Q: What does ωB97M-V//r²SCAN+rVV10 give for the etch reaction GaF3(s) + HCOOH(g) → GaF2(HCOO)(g) + HF(g) of GaF3 bulk (R-3c) (remark: only r2SCAN+rVV10 has a lab check's verdict)?
A: The overall reaction energy, normalized per atom removed is 2.31 eV.

Task: estimate the HSE06-D3(BJ)//r²SCAN+rVV10 result for the reaction Zr* + 4 F* + 4 HCOOH(g) → Zr vacancy + Zr(HCOO)4(g) + 4 HF(g) at a top Zr atom (originally bonded to 6 F) on (100) face of β-ZrF4 (lateral cell area of 1.54 nm²) (remark: r2SCAN+rVV10 missed its lab check on which materials etch).
Answer: overall reaction energy, normalized per atom removed 3.99 eV

Task: estimate the ωB97M-V//r²SCAN+rVV10 result for the etch reaction 1/2 Al2O3(s) + 3 CF3COOH(g) → Al(CF3COO)3(g) + 1.5 H2O(g) of Al2O3 bulk (R-3c) (remark: only r2SCAN+rVV10 has a lab check's verdict).
Answer: overall reaction energy, normalized per atom removed 0.93 eV

Task: estimate the rev-vdW-DF2//r²SCAN+rVV10 result for the etch reaction ZnO(s) + 2 HCl(g) + pyridine(g) → ZnCl2(py)(g) + H2O(g) (py = pyridine) of ZnO bulk (P63mc) (remark: only r2SCAN+rVV10 has a lab check's verdict).
Answer: overall reaction energy, normalized per atom removed -1.16 eV

Task: estimate the RPBE//r²SCAN+rVV10 result for the reaction Mg* + 2 F* + 2 HBr(g) → Mg vacancy + MgBr2(g) + 2 HF(g) at a top Mg atom (originally bonded to 5 F) on MgF2(110) facet (lateral cell area of 1.58 nm²) (remark: r2SCAN+rVV10 missed its lab check on which materials etch).
Answer: overall reaction energy, normalized per atom removed 3.85 eV

Task: estimate the RPBE//r²SCAN+rVV10 result for the etch reaction ZrO2(s) + 4 Hhfac(g) → Zr(hfac)4(g) + 2 H2O(g) of ZrO2 bulk (P21/c) (remark: only r2SCAN+rVV10 has a lab check's verdict).
Answer: overall reaction energy, normalized per atom removed -0.15 eV

Q: What does rev-vdW-DF2//r²SCAN+rVV10 give for the etch reaction InF3(s) + HCl(g) → InF2Cl(g) + HF(g) of InF3 bulk (R-3c) (remark: only r2SCAN+rVV10 has a lab check's verdict)?
A: The overall reaction energy, normalized per atom removed is 2.31 eV.

Q: What does HSE06-D3(BJ)//r²SCAN+rVV10 give for the etch reaction LaF3(s) + NH3(g) → LaF3(NH3)(g) of LaF3 bulk (P-3c1) (remark: only r2SCAN+rVV10 has a lab check's verdict)?
A: The overall reaction energy, normalized per atom removed is 3.46 eV.

Task: estimate the r²SCAN+rVV10 result for the reaction Ga* + 3 F* + SiBr4(g) → Ga vacancy + GaF2Br(g) + SiFBr3(g) at a top Ga atom (originally bonded to 3 F and 2 O) on β-Ga2O3(010) slab with a fluorinated surface holding 11.6 F per nm² (lateral cell area of 1.37 nm²) (remark: this method missed its lab check on which materials etch; the surface is metastable, as it has a lower form).
Answer: overall reaction energy, normalized per atom removed 3.85 eV

Q: What does ωB97M-V//r²SCAN+rVV10 give for the etch reaction LiF(s) + HCOOH(g) → Li(HCOO)(g) + HF(g) of LiF bulk (Fm-3m) (remark: only r2SCAN+rVV10 has a lab check's verdict)?
A: The overall reaction energy, normalized per atom removed is 2.51 eV.

Q: What does rev-vdW-DF2//r²SCAN+rVV10 give for the reaction Hf* + 4 F* + 2 NH3(g) → Hf vacancy + HfF2(NH2)2(g) + 2 HF(g) at a top Hf atom (originally bonded to already come out onto the surface, 6.3 Å from its site, and has 6 F) on fluorinated monoclinic HfO2(-111) surface at a F coverage of 18.3 nm⁻² (for a reconstructed variant of the surface, lateral cell area 1.31 nm²) (remark: r2SCAN+rVV10 missed its lab check on which materials etch; the surface has many rebuilt forms, and lower ones may exist; the surface is metastable, as it has a lower form)?
A: The overall reaction energy, normalized per atom removed is 4.57 eV.

Q: What does HSE06-D3(BJ)//r²SCAN+rVV10 give for the etch reaction NiCl2(s) + dmpe(g) → NiCl2(dmpe)(g) (dmpe = 1,2-bis(dimethylphosphino)ethane) of bulk NiCl2 (R-3m) (remark: only r2SCAN+rVV10 has a lab check's verdict; another spin state is close in energy)?
A: The overall reaction energy, normalized per atom removed is -0.10 eV.

Task: estimate the ωB97M-V//r²SCAN+rVV10 result for the reaction Hf* + 4 F* + SiCl4(g) → HfF3Cl(g) + SiFCl3(g) at the added Hf atom (originally bonded to 6 F) on HfF4 (100) with one HfF4 unit added (lateral cell area of 1.52 nm²) (remark: r2SCAN+rVV10 missed its lab check on which materials etch).
Answer: overall reaction energy, normalized per atom removed 1.82 eV

Q: What does r²SCAN+rVV10 give for the reaction Al* + 3 F* + 2 C2H6(g) → Al vacancy + AlF(C2H5)2(g) + 2 HF(g) at a top Al atom (originally bonded to 5 F) on amorphous AlF3 (1.39 nm² cell) (remark: this method missed its lab check on which materials etch; one site of one small amorphous model)?
A: The overall reaction energy, normalized per atom removed is 8.40 eV.

Task: estimate the rev-vdW-DF2//r²SCAN+rVV10 result for the etch reaction Co(s) + 2 HCl(g) + 2 CO(g) → CoCl2(CO)2(g) + H2(g) of Co bulk (P63/mmc) (remark: only r2SCAN+rVV10 has a lab check's verdict; another spin state is close in energy).
Answer: overall reaction energy, normalized per atom removed -0.84 eV

Q: What does rev-vdW-DF2//r²SCAN+rVV10 give for the etch reaction ZrF4(s) + H2(g) → ZrHF3(g) + HF(g) of ZrF4 bulk (C2/c) (remark: only r2SCAN+rVV10 has a lab check's verdict)?
A: The overall reaction energy, normalized per atom removed is 4.09 eV.

Q: What does RPBE//r²SCAN+rVV10 give for the etch reaction SnF4(s) + 4 Hacac(g) → Sn(acac)4(g) + 4 HF(g) of SnF4 bulk (I4/mmm) (remark: only r2SCAN+rVV10 has a lab check's verdict)?
A: The overall reaction energy, normalized per atom removed is 2.44 eV.

Q: What does ωB97M-V//r²SCAN+rVV10 give for the reaction In* + 3 HCl(g) + 2 PMe3(g) → In vacancy holding 3 H + InCl3(PMe3)2(g) at a top In atom (originally bonded to 5 O) on bare bixbyite-type In2O3(111) (lateral cell area of 1.78 nm²) (remark: not checked against measurements)?
A: The overall reaction energy, normalized per atom removed is -3.79 eV.

Q: What does RPBE//r²SCAN+rVV10 give for the etch reaction MgO(s) + 2 CF3COOH(g) → Mg(CF3COO)2(g) + H2O(g) of MgO bulk (Fm-3m) (remark: only r2SCAN+rVV10 has a lab check's verdict)?
A: The overall reaction energy, normalized per atom removed is 0.25 eV.

Q: What does r²SCAN+rVV10 give for the reaction Al* + 3 F* + 3 C2H6(g) → Al vacancy + Al(C2H5)3(g) + 3 HF(g) at a top Al atom (originally bonded to 4 F and 2 O) on AlOF in the amorphous phase (for a reconstructed variant of the surface, lateral cell area 1.39 nm²) (remark: this method missed its lab check on which materials etch; one site of one small amorphous model)?
A: The overall reaction energy, normalized per atom removed is 11.85 eV.

Q: What does HSE06-D3(BJ)//r²SCAN+rVV10 give for the etch reaction ZnCl2(s) + 2 CO(g) → ZnCl2(CO)2(g) of ZnCl2 bulk (Pna21) (remark: only r2SCAN+rVV10 has a lab check's verdict)?
A: The overall reaction energy, normalized per atom removed is 1.23 eV.

Task: estimate the HSE06-D3(BJ)//r²SCAN+rVV10 result for the reaction Co* + 2 Cl* + 2 HCOOH(g) → Co vacancy + Co(HCOO)2(g) + 2 HCl(g) at a top Co atom (originally bonded to 5 Cl) on CoCl2(10-14) facet (lateral cell area of 1.49 nm²) (remark: r2SCAN+rVV10 missed its lab check on which materials etch).
Answer: overall reaction energy, normalized per atom removed 3.44 eV

Task: estimate the HSE06-D3(BJ)//r²SCAN+rVV10 result for the etch reaction FeCl2(s) + PMe3(g) → FeCl2(PMe3)(g) of FeCl2 bulk (C2/m) (remark: only r2SCAN+rVV10 has a lab check's verdict).
Answer: overall reaction energy, normalized per atom removed 0.84 eV

Q: What does HSE06-D3(BJ)//r²SCAN+rVV10 give for the etch reaction CuCl2(s) + CH4(g) → CuCl(CH3)(g) + HCl(g) of bulk CuCl2 (C2/m) (remark: only r2SCAN+rVV10 has a lab check's verdict)?
A: The overall reaction energy, normalized per atom removed is 3.55 eV.

Q: What does rev-vdW-DF2//r²SCAN+rVV10 give for the reaction Zn* + 2 F* + 2 Ga(NMe2)3(g) → Zn vacancy + Zn(NMe2)2(g) + 2 GaF(NMe2)2(g) at a top Zn atom (originally bonded to 5 F) on ZnF2(110) facet (lateral cell area of 1.65 nm²) (remark: r2SCAN+rVV10 missed its lab check on which materials etch)?
A: The overall reaction energy, normalized per atom removed is 2.85 eV.

Q: What does RPBE//r²SCAN+rVV10 give for the etch reaction NiF2(s) + Hacac(g) → NiF(acac)(g) + HF(g) of NiF2 bulk (P42/mnm) (remark: only r2SCAN+rVV10 has a lab check's verdict)?
A: The overall reaction energy, normalized per atom removed is 1.01 eV.

Task: estimate the r²SCAN+rVV10 result for the etch reaction CaF2(s) + 2 CH4(g) → Ca(CH3)2(g) + 2 HF(g) of CaF2 bulk (Fm-3m).
Answer: overall reaction energy, normalized per atom removed 10.23 eV

Task: estimate the rev-vdW-DF2//r²SCAN+rVV10 result for the etch reaction Mo(s) + Hhfac(g) → Mo(hfac)(g) + 0.5 H2(g) of Mo bulk (Im-3m) (remark: only r2SCAN+rVV10 has a lab check's verdict).
Answer: overall reaction energy, normalized per atom removed 4.42 eV